| Compound | Symmetry | Method | Result |
|---|---|---|---|
| Fe2MgO5 | Cmcm | r2SCAN+U | mean Bader atomic volume of magnesium 4.7 Å^3; mean Bader atomic volume of iron 7.1 Å^3; mean Bader atomic volume of oxygen 13.8 Å^3 |
| Si7C | P-43m | DFT-r2SCAN | electric field gradient Vzz at C 0.00 ×10²¹ V/m² |
| In3MnRb3Br8 | R-3m | DFT-HSE06 | size of the largest magnetic moment inside any manganese atomic sphere 4.60 Bohr magnetons |
| Ba3GeSe4 | Pm | DFT-HSE06 | theoretical bandgap 1.56 eV |
| ZrUBaO6 | P-31c | DFT-r2SCAN | mean Bader atomic volume of barium 26.4 Å^3; mean Bader atomic volume of uranium 14.6 Å^3; mean Bader atomic volume of zirconium 10.4 Å^3; mean Bader atomic volume of oxygen 17.4 Å^3 |
| CdLaKO3 | P2_1/m | DFT-HSE06 | theoretical lowest direct bandgap 3.87 eV; theoretical SOC-corrected band gap 3.72 eV |
| Sc2Co5SnSi2 | P4/mbm | DFT-r2SCAN | electric field gradient Vzz at Sc 2.37 ×10²¹ V/m²; quadrupole asymmetry parameter for scandium 0.68; unsigned quadrupole coupling constant (QCC) of Sc 12.6 MHz; highest Sc NQR frequency 2.57 MHz; electric field gradient Vzz at Sn 8.80 ×10²¹ V/m²; quadrupole asymmetry parameter for tin 0.00 |
| Ag6F5 | C2/m | DFT-r2SCAN | heat of formation -1.06 eV atom⁻¹ |